First-principles data

At the MACE-MPA-0 (machine-learned potential) level, Ni₃PtGeSi₃ [Pm] shows a lowest zone-centre optic mode frequency (negative when imaginary) of 98.00 1/cm.
At the DFT-PBEsol level, WZrSe₂Te₂ [P2/m] shows a lowest zone-centre optic mode frequency (negative when imaginary) of 72.72 1/cm.
At the DFT-PBEsol level, an atomically thin sheet of SnZrS₄ shows a lowest zone-centre optic mode frequency (negative when imaginary) of 27.44 1/cm.
According to PET-OMat-S (machine-learned potential), ordered CdSe₀.₅Te₀.₅ [P3m1] ((0001)-plane biaxial strain: +3%, cell clamped out of plane) has a lowest zone-centre optic mode frequency (negative when imaginary) of 34.62 1/cm.
According to SevenNet-l3i5 (machine-learned potential), SnTaS₂Te₂ [Imm2] (remark: doubtful: it relaxed to a cell whose proportions differ from the given one's by over 8%) has a lowest zone-centre optic mode frequency (negative when imaginary) of 21.97 1/cm.
At the DFT-PBEsol level, lanthanum lutetium oxide [P3m1] (-1% axial strain in the [0001] direction) shows a lowest zone-centre optic mode frequency (negative when imaginary) of 100.9 1/cm, a one-third of the trace of the high-frequency dielectric tensor of 4.795, an orientationally averaged refractive index in the long-wavelength limit of 2.190 and a double refraction (ne − no) of -0.029.
At the CHGNet 0.3.0 (machine-learned potential) level, copper selenate [Cmcm] shows a lowest zone-centre optic mode frequency (negative when imaginary) of -37.70 1/cm.
At the PET-OMat-S (machine-learned potential) level, ordered Zn₀.₅Cd₀.₅Te [P4̄m2] (biaxially strained by +1.2% in the (001) plane) shows a lowest zone-centre optic mode frequency (negative when imaginary) of 43.71 1/cm.